Calculated properties

Task: estimate the r2SCAN molecular dynamics result for the recoil ejection of Cl from the surface of aminated monoclinic HfO2(001), with 3.8 bridging NH2 and 3.8 bridging OH per nm², then modified (added HCl: 1.9 per nm²) (Cl atom 0.96 Å below the topmost atom, with 2 Cl-Hf bonds to the surface, recoil along the outward surface normal, 1.06 nm² cell, 0 K) (remark: not checked against measurements; it probably comes clear as an ion, and the cost of making it neutral is counted).
Answer: minimum recoil energy for ejection 6.97 eV and recoil threshold energy normalised by the frozen-atom removal energy 1.26